First-principles data

InGaNAs (P3m1)
functional: r2SCAN+rVV10
density of states N(E) averaged over approximately EF ± 0.2 eV: 0.083 states/eV per atom

GeSb2Te4(10-11) surface (R-3m), film 11.0 angstroms in thickness
functional: DFT-PBE
remark: doubtful
density of states N(E) averaged over approximately EF ± 0.2 eV: 0.237 states/eV per atom

CdSnPAs (R3m), (11-20) surface, 6.4 Å film
functional: DFT-PBEsol
density of states N(E) averaged over approximately EF ± 0.2 eV: 0.340 states/eV per atom

AgAuSSe(11-20) surface (R3m), film 8.0 angstroms in thickness
functional: DFT-PBEsol
density of states N(E) averaged over approximately EF ± 0.2 eV: 0.500 states/eV per atom